Calculated properties

1. MnCr₂V in No. 216: DFT (r2SCAN) (remark: doubtful) mean density of states in a window of roughly ±0.2 eV centred on EF 0.210 states/eV per atom, average band velocity magnitude at EF 3.771 10⁵ m/s, largest on-site spin moment 2.873 Bohr magnetons